{"formula": "intermetallic IrAl", "sg": "Pm-3m", "case": "I trapped at a vacancy of Al", "xc": "PBEsol on rescaled r²SCAN geometries", "remark": "not checked against measurements; the real crystal is probably full of vacancies, unlike this ideal one; the small cell strains the interstitial, raising its energy", "log10 of the vacancies per host atom needed to trap half of the I (100 °C)": -99.8, "log10 of the vacancies per host atom needed to trap half of the I (400 °C)": -55.2, "log10 of the vacancies per host atom needed to trap half of the I (800 °C)": -34.5}